| compound | space group | case | method | remark | result |
|---|---|---|---|---|---|
| MgNi4P2(11-20) | R-3m | 5.6 Å slab | PET-OMat-S (machine-learned potential) | - | surface energy 1.29 J/m² |
| Sr4OCl6 | P63mc | neutral Cl vacancy (4-fold site), 44-atom cell | HSE06 | - | theoretical widest gap near the Fermi level 4.071 eV; theoretical gap between filled and empty levels 1.142 eV; net spin moment of the cell 1 μB; largest spin moment on one atom 0.023 μB |
| ordered HfTa0.5Nb0.5O4 | Cmm2 | - | HSE12s | - | density of states within about 0.4 eV of the Fermi level 0.374 states/eV per atom |
| LaZn3In | C2/m | zinc-site magnesium (4-fold site), site fraction 1/18 | vdW-DF2 | doubtful: it includes the strain energy of another functional's geometry | substitution energy -0.17 eV |
| Mn(110) | Pm-3n | 8.5 Å slab | PBEsol | doubtful | density of states within about 0.2 eV of the Fermi level 1.466 states/eV per atom; spin polarisation near the Fermi level -2.29 %; largest spin moment on one atom 3.071 μB |
| TaVSi | P4/nmm | - | MS1 | - | density of states within about 0.4 eV of the Fermi level 0.502 states/eV per atom |
| AgAl3(110) | P4/nmm | 4.1 Å slab | r2SCAN+SOC | doubtful: it includes the strain energy of another functional's geometry | surface energy 1.08 J/m² |
| LiNbO3-type MgTiO3 | - | titanium-site molybdenum, site fraction 1/8 | LDA | - | net spin moment of the cell 2 μB; largest spin moment on one atom 0.863 μB |
| CoNi2Au3Sn6 | C2/m | - | r2SCAN | - | energy of formation -0.15 eV per atom |
| ScZrIr2 | P4/mmm | - | LDA | - | theoretical band gap 0.00 eV |
| LaCoNi | P-6m2 | - | HSE06 | doubtful: the average over energy may be far from the value at the Fermi level itself, and can even change the other way | density of states within about 0.4 eV of the Fermi level 0.436 states/eV per atom |
| ordered Zr0.4Ti0.6C | Immm | titanium-site scandium (site 2 of 2), site fraction 1/15 | HSE03 | - | density of states within about 0.4 eV of the Fermi level 0.128 states/eV per atom |
| ZrTi3N4 | I4/mmm | B substituting for N (next to 4 Ti and 2 Zr), 1 in 16 | PBEsol | - | density of states within about 0.4 eV of the Fermi level 0.386 states/eV per atom |
| ZrCoCu2 | I4/mmm | - | PBEsol | - | density of states within about 0.2 eV of the Fermi level 0.348 states/eV per atom; mean Fermi velocity 4.534 10⁵ m/s; shear modulus (Hill average) 51.19 GPa; Young's modulus (Hill average) 139.4 GPa; elastic constant C11 213.4 GPa; elastic constant C12 171.0 GPa |
| W3Rh5 | Amm2 | Nb substituting for W (site 1 of 3), 1 in 12 | r2SCAN+SOC | - | density of states within about 0.4 eV of the Fermi level 0.732 states/eV per atom |
| PdCu3N | Pm-3m | palladium-site lead, site fraction 1/8 | HSE06 | - | density of states within about 0.4 eV of the Fermi level 0.127 states/eV per atom |